Simulation summary

compound  space group  system  functional  result
Ni₂BiSr₅O₁₀  I4/mmm, #139  -  DFT (r2SCAN)  E_form -2.20 eV per atom
LiP  P2₁/c, #14  at T = 300 K  DFT (r2SCAN)  phononic part of the thermal conductivity 2.1 W m-1 K-1; isotope-pure lattice thermal conductivity (LTC) 2.1 W m-1 K-1; lattice thermal conductivity at a crystallite size of 100 nm 1.8 W m-1 K-1; lattice thermal diffusivity (D_lat) 0.93 mm²/s; isochoric heat capacity Cv 2.29 MJ/(m³ K); mode-heat-capacity-weighted average anharmonic linewidth as a percentage of frequency 4.7